Simulation summary

| compound | symmetry | system | method | remark | result |
|---|---|---|---|---|---|
| barium lanthanum niobium oxide Ba$_{2}$LaNbO$_{6}$ | C2/m | +4.5% shear strain between [010] and [100] | DFT (PBEsol) | - | E$_{strained}$ − E$_{unstrained}$ 3.070 meV/atom; shear component of the stress tensor 1.532 GPa |
| monoclinic WZnO$_{4}$ | - | +1% biaxial strain in the (010) plane | DFT (r2SCAN) | - | E$_{strained}$ − E$_{unstrained}$ 1.774 meV/atom; average in-plane normal stress (+ tensile, − compressive) 2.652 GPa |
| Ca$_{3}$SiO | Imma | -3% biaxial strain in the (010) plane | DFT (r2SCAN) | - | E$_{strained}$ − E$_{unstrained}$ 20.49 meV/atom; average in-plane normal stress (+ tensile, − compressive) -5.432 GPa |
| strontium bismuth oxide SrBi$_{2}$O$_{4}$ | C2/m | -1% biaxial strain in the (100) plane | MACE-MPA-0+D3(BJ) (machine-learned potential) | - | E$_{strained}$ − E$_{unstrained}$ 0.975 meV/atom; average in-plane normal stress (+ tensile, − compressive) -0.875 GPa |
| Ni$_{5}$PdTe$_{6}$Se$_{2}$ | R3m | -1% biaxial strain in the (0001) plane | SevenNet-0 (machine-learned potential) | - | E$_{strained}$ − E$_{unstrained}$ 0.686 meV/atom; average in-plane normal stress (+ tensile, − compressive) -0.491 GPa |
| Sr4AuZn3 | Pmm2 | -3% biaxial strain in the (001) plane, other dimensions held | hybrid DFT (HSE06) | doubtful | E$_{strained}$ − E$_{unstrained}$ 11.80 meV/atom |
| CS$_{2}$ | P4$_{2}$/mnm | +0.75% biaxial strain in the (001) plane | PET-OMAD-S+D3(BJ) (machine-learned potential) | doubtful: it relaxed to a cell whose proportions differ from the given one's by over 8% | E$_{strained}$ − E$_{unstrained}$ 0.284 meV/atom; average in-plane normal stress (+ tensile, − compressive) 0.164 GPa |
| Ga$_{2}$AlCu$_{4}$BS$_{8}$ | C2 | -1% biaxial strain in the (001) plane | MACE-MPA-0 (machine-learned potential) | - | E$_{strained}$ − E$_{unstrained}$ 1.607 meV/atom; average in-plane normal stress (+ tensile, − compressive) -1.460 GPa |